Calculated properties

| Crystal | Space group | System | Method | Remark | Result |
|---|---|---|---|---|---|
| bare W(110) | - | surface W atom (bonded to 10 W, and to Cl of the adsorbate; level with the adsorbate-free surface's top heavy atom; one of 8 alike) beside reacted SnCl4 (split into Sn (on W) and 4 × Cl (on W)), coverage 0.88 per nm² | RPBE ΔSCF on r2SCAN+rVV10 geometries | its lab check passed, but had no case like this; other products may be lower | BE(W 4f7/2) relative to the Fermi edge with single-line experimental calibration 31.26 eV; EB(W 4f7/2) − EB(substrate W 4f7/2) -0.13 eV |
| a-SiO2 (4.1 OH/nm²) | - | band of the rock of CH3 bonded to N (mixed with the rock of CH3 bonded to C; rock of CH2 bonded to C and N; the lower in wavenumber of 2 such; 4 modes per cell) at the reacting site before the step (O)2Hf(NEtMe)2* + H2O → (O)2Hf(NEtMe)(OH)* + HNEtMe (earlier: Hf(NEtMe)4 binds at O-H and loses NEtMe as HNEtMe, then the grafted group loses NEtMe as HNEtMe to another O-H), 1.5 nm² surface cell | r2SCAN+rVV10 | such values missed their lab check in r2SCAN+rVV10; one small patch, and a learned potential made the glass | lowest harmonic frequency in the band 1103 cm⁻¹; highest harmonic normal-mode frequency within the band 1161 cm⁻¹; harmonic vibrational frequency for an electric field normal to the surface 1132 cm⁻¹; harmonic vibrational wavenumber for polarisation in the surface plane 1143 cm⁻¹ |
| beta-Ga2O3 | C2/m | Sn on Ga's site next to Zn on Ga's site, charge +1, spin 1/2, on the Ga site with 4 O at a mean 1.84 Å and the Ga site with 6 O at a mean 2.00 Å, about Cs symmetry, nucleus: Ga with 6 O at 1.88 to 2.10 Å, 4.36 Å from the atom with the most spin, mean of 2 alike | r2SCAN on HSE06 geometries | - | site spin magnetisation (Voronoi-cell integration) 0.000 electrons |
| a-GaZnO (Ga:Zn = 5:1) | - | O atom (bonded to 3 Ga; 2.39 Å from the defect) at an O vacancy holding two H (charge 0; as two H on metals; the missing O was bonded to 2 Ga and 1 Zn; nearest metals Ga at 1.7 Å, Ga at 1.9 Å, Zn at 2.0 Å, Ga at 3.0 Å and Ga at 3.2 Å) | LAK on r2SCAN geometries | such values missed their lab check; a learned potential made the glass | ¹⁷O quadrupole coupling C_Q (eQV_zz/h) 5.88 MHz |
| Zn diffusion along the coincidence interface of Cu(111) with Ta-terminated WC-type TaN(0001) | - | matched at 4:3 surface cells, rotated by 30°, TaN strained by -0.6% and -0.6% | RPBE | the same calculation in r2SCAN missed its lab check; an idealized interface | energy difference between substitutional Zn and the most stable state of Zn there 0.00 eV; energy of the Zn_Cu–V_Cu pair relative to the most stable Zn state there 0.49 eV |
| a-GaZnO (Ga:Zn = 1:5) | - | Zn atom (bonded to 3 O; to 4 O without the defect; 1.51 Å from the defect) at an O vacancy (charge 0; the missing O was bonded to 4 Zn; nearest metals Zn at 1.5 Å, Zn at 1.5 Å, Zn at 1.9 Å, Zn at 2.4 Å and Zn at 3.4 Å) | HSE06 on r2SCAN geometries | such values missed their lab check; a learned potential made the glass | ⁶⁷Zn NMR quadrupolar coupling parameter C_Q 12.4 MHz |
| amorphous W45Si30N25 | - | melt-quenched, atoms at rest | r2SCAN + Kubo-Greenwood on PBEsol geometries | this method missed its lab check on glasses; its elements have begun to separate, so it may depend on the cell's size; quenched so fast that a real film may be bonded otherwise; a learned potential made the glass | residual resistivity ρ0 267 μΩ-cm |
| single Re atom on freestanding 1T-TiS2 monolayer with one S vacancy in the top S layer | - | - | r2SCAN+rVV10 | not checked against measurements | Eb for penetration through the sheet, from the most stable site 1.66 eV |
| amorphous Ga-Zn oxide (Ga:Zn = 1:2) | - | Zn atom (bonded to 5 O; to 4 O without the defect; 3.46 Å from the defect) at an O vacancy (charge +2; the missing O was bonded to 1 Ga and 3 Zn; nearest metals Ga at 1.8 Å, Zn at 2.2 Å, Zn at 2.3 Å, Zn at 2.3 Å and Zn at 3.1 Å) | r2SCAN | such values missed their lab check; a learned potential made the glass | ⁶⁷Zn NMR quadrupolar coupling parameter C_Q 15.3 MHz; quadrupole asymmetry parameter η 0.57 |
| bare Cu2O(111) | - | surface Cu atom (bonded to 2 O, and to Cl of the adsorbate; 0.5 Å below the adsorbate-free surface's top heavy atom) beside reacted Si2Cl6 (split into Cl4Si2 (on Cu and O) and 2 × Cl (on Cu)), coverage 0.81 per nm² | r2SCAN ΔSCF on r2SCAN+rVV10 geometries | its lab check passed, but had no case like this; another termination may be more stable; the surface is metastable, as it has a lower form; its calibration, in a metal, may not carry over; other products may be lower; less sure, as electrons probably drifted into a level that the hole pulls down; less sure for a transition metal in a compound | BE(Cu 2p3/2) relative to E_vac of the surface prior to adsorption (single-line experimental calibration) 936.91 eV |
| hydroxylated monoclinic-phase ZrO2(001) at 7.5 bridging OH per nm² | - | reaction O-AlMe(OiPr)* + H2O → O-Al(OH)(OiPr)* + CH4 (co-reactant's ligand exchange; following O-H* + AlMe2(OiPr) → O-AlMe(OiPr)* + CH4; the grafted Al is bonded to two O and one OH of the surface), cell area 1.07 nm² | RPBE//r2SCAN+rVV10 | not checked against measurements | ΔE_ads of the pre-reaction complex (negative when bound) -0.26 eV; overall reaction energy ΔE (isolated reactants → isolated products) -0.71 eV; E(separated products) − E(separated reactants) at the best site found -1.54 eV; ΔE (separated reactants → adsorbed products, before desorption) -0.66 eV; volatile by-product desorption energy -0.05 eV |
| gaseous GeH3(hmds) | - | name: (bis(trimethylsilyl)amino)germane | PBE0-D3(BJ)//ωB97X-D3(BJ) | not checked against measurements; the ion is at best metastable | adiabatic electron affinity Eea -0.44 eV; VDE of the anion 1.68 eV |